Calculated properties

[r²SCAN] Ge3Si3C2 in No. 25, -3.6% uniaxial strain along [001] (remark: doubtful: the gap is so narrow that the bands may be crossed or inverted): computed electronic band gap = 0.03 eV
[PBEsol+DMFT] BaSrTiRuO6 in No. 216, +4.5% uniaxial strain along [111], other dimensions held: computed electronic band gap = 0.00 eV
[HSE06+D3] HfPtO4 in Cmmm, started as P2/m: volume = 11.5 Å³ per atom
[r²SCAN] TaZnAl2 in No. 123: volume = 15.2 Å³ per atom
[GGA-PBEsol] NaCd2InSe4 in No. 121, on the lattice of AgCd2InSe4: average nearest-neighbour interatomic distance = 2.595 Å, mean Na-site bond distance (CN = 4) = 2.713 Å
[WC] MgCoGa in No. 129: D(E) averaged from about 0.2 eV below to about 0.2 eV above E_F = 0.395 states/eV per atom
[GGA-PBEsol] Au2CdSiSe4 in No. 31: strong-absorption edge at α = 10 × 10⁴ cm⁻¹ = 1.962 eV, reflectivity at 589 nm = 37.01 %, n(589 nm) = 3.970, 589 nm extinction coefficient = 0.715, n(193 nm) = 1.756, 193 nm extinction coefficient = 2.008
[DFT-LDA] Na3ReH6 in No. 225 (remark: doubtful: it includes the strain energy of another functional's geometry): formation energy per atom = -0.15 eV atom⁻¹
[MACE-MPA-0 (machine-learned potential)] CeIrCoSi2 in No. 119: wavenumber of the lowest-lying optical phonon at the Brillouin zone centre (negative if imaginary) = 113.7 cm^-1
[PBEsol+SOC] Sc4RuCo3 in No. 123 (remark: doubtful: the k-mesh, or the interpolation on it, may be too coarse): D(E) averaged from about 0.2 eV below to about 0.2 eV above E_F = 0.374 states/eV per atom
[r2SCAN+rVV10] C8H26Al2N4 in P-1: a-axis length = 6.067 Å, b lattice parameter = 6.776 Å, c-axis lattice parameter = 8.488 Å, density = 1.184 g cm⁻³, average nearest-neighbour interatomic distance = 1.181 Å
[optB88-vdW] Ta5W3 in No. 155, +2% uniaxial strain along [0001]: D(E) averaged from about 0.2 eV below to about 0.2 eV above E_F = 1.102 states/eV per atom
[r2SCAN+D3(BJ)-ATM] C8H18N2S4 in C2/m: electron band mass = 1.55 m_e
[HSEsol] W3Te4 in P63/m: D(E) averaged from about 0.4 eV below to about 0.4 eV above E_F = 0.403 states/eV per atom
[LAK] Pb5Bi2OSe in No. 123: computed electronic band gap = 0.00 eV
[M06-SX] pyrite-type TiO2 in Pa-3: computed min. direct gap = 3.791 eV, harmonic average of the effective mass of holes over crystal directions = 0.762 m_e, median optical excitation energy = 6.729 eV [observed: TiO2 (anatase, I41/amd): smallest direct gap 3.5 eV, hole mass 0.8 m_e]